| Crystal | Space group | Theory | Magnitude of the spin contribution to the cobalt magnetic moment in the presence of SOC [Bohr magnetons] |
|---|---|---|---|
| Hf4CoAg | P4/mmm, tetragonal | r²SCAN | 1.40 |